crystal  symmetry  system  functional  result
SnNiRhLaAs  P4/nmm  (101) facet, 11.9 Å thick film  optPBE-vdW  density of states within about 0.2 eV of the Fermi level 0.672 states/eV per atom
gallium aluminum antimonide (Ga₄AlSb₅)  I-4m2  Ge on the Sb site (Ge_Sb) (site 1 of 3), 1/15 substitution  r²SCAN  substitution energy 0.8 eV